{"compound": "MoP", "space_group": "P-6m2", "system": "dissolved Re, rich limits set by the pure elements or spontaneous vacancies, ignoring other compounds", "method": "RPBE on r2SCAN geometries", "remark": "the same calculation in r2SCAN missed its lab check", "equilibrium activation energy Q for diffusion via Mo vacancies in the Mo-rich limit, measured from its lowest-energy site [eV]": 5.78, "Q (V_Mo mechanism, equilibrium, P-rich, from the most stable site) [eV]": 4.53}
{"compound": "cubic Mo3Si (trimolybdenum silicide)", "space_group": "Pm-3n, no. 223", "system": "Zr dissolved, rich limits set by the pure elements or spontaneous vacancies, ignoring other compounds", "method": "RPBE on r2SCAN geometries", "remark": "the same calculation in r2SCAN missed its lab check", "equilibrium activation energy Q for diffusion via Mo vacancies in the Mo-rich limit, measured from its lowest-energy site [eV]": 4.83, "Q (V_Mo mechanism, equilibrium, Si-rich, from the most stable site) [eV]": 4.42}
{"compound": "tetragonal MoSi2 (molybdenum disilicide)", "space_group": "I4/mmm, no. 139", "system": "Hf dissolved, rich limits set by the pure elements or spontaneous vacancies, ignoring other compounds", "method": "PBEsol on r2SCAN geometries", "remark": "the same calculation in r2SCAN missed its lab check; may not be converged with the cell's size; this route is in doubt", "equilibrium activation energy Q for diffusion via Mo vacancies in the Mo-rich limit, measured from its lowest-energy site [eV]": 9.79, "Q (V_Mo mechanism, equilibrium, Si-rich, from the most stable site) [eV]": 7.97}
{"compound": "orthorhombic Mo2C (dimolybdenum carbide)", "space_group": "Pbcn, no. 60", "system": "Os dissolved, rich limits set by the pure elements or spontaneous vacancies, ignoring other compounds", "method": "optB86b-vdW on r2SCAN geometries", "remark": "the same calculation in r2SCAN missed its lab check", "equilibrium activation energy Q for diffusion via Mo vacancies in the Mo-rich limit, measured from its lowest-energy site [eV]": 5.19, "Q (V_Mo mechanism, equilibrium, C-rich, from the most stable site) [eV]": 4.91}
{"compound": "hexagonal MoC (molybdenum monocarbide)", "space_group": "P-6m2, no. 187", "system": "Pt dissolved, rich limits set by the pure elements or spontaneous vacancies, ignoring other compounds", "method": "optB86b-vdW on r2SCAN geometries", "remark": "the same calculation in r2SCAN missed its lab check", "equilibrium activation energy Q for diffusion via Mo vacancies in the Mo-rich limit, measured from its lowest-energy site [eV]": 8.78, "Q (V_Mo mechanism, equilibrium, C-rich, from the most stable site) [eV]": 8.33}
{"compound": "cubic Mo3Al", "space_group": "Pm-3n, no. 223", "system": "Sb dissolved, rich limits set by the pure elements or spontaneous vacancies, ignoring other compounds", "method": "RPBE on r2SCAN geometries", "remark": "the same calculation in r2SCAN missed its lab check; this route is in doubt", "equilibrium activation energy Q for diffusion via Mo vacancies in the Mo-rich limit, measured from its lowest-energy site [eV]": 7.04, "Q (V_Mo mechanism, equilibrium, Al-rich, from the most stable site) [eV]": 5.50}